Simulation summary

According to r2SCAN meta-GGA, Ca1 Ge2 Mn1 Ru1 (space group I-4m2) has a specific surface energy of the easiest face in its most favourable termination of 0.77 J/m2 and an electron work function for the energetically most favorable surface orientation and termination of 2.48 eV.
At the r2SCAN meta-GGA level, N1 Zr2 (space group Pmmn) shows a Wulff shape elongation of 1.01, a particle flatness (Wulff model) of 1.06, a surface area fraction of the dominant form on the equilibrium crystal shape of 52 %, a ⟨γ⟩_Wulff of 1.656 J/m2, a nanoparticle formation energy (size 5 nm) of -1.066 eV per atom and a Wadell sphericity of the Wulff polyhedron of 0.87.